DFT results

When Cr2VN3 (P-62m) is calculated with r2SCAN, the ΔH<sub>f</sub> is -0.8 eV/atom.
When orthorhombic VCuP (No. 62) is calculated with r2SCAN, the net magnetic moment μ is 0.0 μB/atom.
When orthorhombic SrLaO<sub>2</sub>I (No. 63) (temperature: 300) is calculated with PET-MAD, anharmonic (SCPH), on a structure that the potential relaxed and DFT didn't, the static frequency of the softest supercell mode at room temperature from SCPH with an MLIP is 15 1/cm, the lowest cell-doubling ω<sub>static</sub> (SCPH, 300 K, MLIP) is 23 1/cm, the static-limit frequency of the softest q = 0 optical phonon (if polar) at room temperature from SCPH with a machine-learned force field is 44 1/cm, the σ^A(300 K) from SCPH using an ML potential is 0.22, the SCPH phonon free energy at room temperature using a machine learning interatomic potential is -17.3 meV atom⁻¹ and the SCPH stabilisation temperature with a machine-learned force field is 0.0 K.
We ran PBEsol on hexagonal LaIr<sub>3</sub>Zn<sub>2</sub> (No. 191) and found that its logarithmic average phonon frequency ω<sub>log</sub> is 5.1 meV, its London penetration depth λ<sub>L</sub> in the clean limit is 69 nm, its clean-limit coherence length is 34 nm, its Fermi-surface variation of the superconducting energy gap Δ is 147 % and its electron–phonon coupling constant times mean square phonon energy is 84 meV².
When tetragonal Zr<sub>2</sub>P<sub>3</sub>S (No. 129) is calculated with r²SCAN+rVV10, the atomic volume is 17 Å³/atom.
We ran r²SCAN+rVV10 on tetragonal Li<sub>7</sub>BaCd (No. 123) and found that its atomic volume is 25 Å³/atom.
We ran r²SCAN, of the electrons alone, at long wavelengths on NaAlSiS4 (I-4) and found that its refr. index is 2.035 and its refractive index anisotropy (Δn) is 0.008.
When Eu3MgSi2O8 (P21/c) is calculated with r2SCAN, the crystallographic density D<sub>x</sub> is 5.48 g/cc, the formation energy ΔE<sub>cp</sub> relative to the most competing phases is 49 meV atom⁻¹, the cohesive energy E<sub>c</sub> is 6.03 eV/atom and the density of states at the Fermi level is 0.13 per eV per atom.
We ran r²SCAN+rVV10 on monoclinic NaI<sub>3</sub>Br<sub>3</sub> (No. 8) and found that its atomic volume is 36 Å³/atom.
As measured, AlO(OH) (Pmn21) has a density of 3.533 g/cm³ (δ). When δ-AlO(OH) (No. 31) is calculated with r2SCAN, the crystallographic density D<sub>x</sub> is 3.53 g/cc, the formation energy ΔE<sub>cp</sub> relative to the most competing phases is 26 meV atom⁻¹ and the cohesive energy E<sub>c</sub> is 5.37 eV/atom.
We ran r²SCAN+rVV10 on tetragonal SrRuPF (No. 129) and found that its net magnetic moment μ is 0.0 μB/atom.
When Na2TiTeO6 (R3) is calculated with HSE06, the calculated E<sub>g</sub> is 4.5 eV.
We ran a calculation of effective masses (r²SCAN on HSE06's structure, without spin-orbit coupling) on θ-Al<sub>2</sub>O<sub>3</sub> and found that its direction-averaged hole mass is 3.25 m_0, its DOS effective mass of electrons m<sub>de</sub> is 0.40 m_0, its lightest principal electron mass is 0.39 m_0, its electron effective mass in the heaviest direction is 0.41 m_0, its splitting between the lowest and next conduction bands at the conduction band minimum is 2.78 eV and its hole DOS mass is 4.22 m_0.
We ran r2SCAN on rhombohedral NaCu<sub>2</sub>ZnS<sub>3</sub> (No. 160) and found that its net magnetic moment μ is 0.0 μB/atom.
When orthorhombic MoBeB (No. 47) is calculated with r2SCAN, the crystallographic density D<sub>x</sub> is 6.90 g/cc, the formation energy ΔE<sub>cp</sub> relative to the most competing phases is 43 meV atom⁻¹, the cohesive energy E<sub>c</sub> is 5.57 eV/atom and the density of states at the Fermi level is 0.29 per eV per atom.
We ran r2SCAN on hexagonal KAgSe (No. 194) and found that its calculated E<sub>g</sub> is 0.6 eV.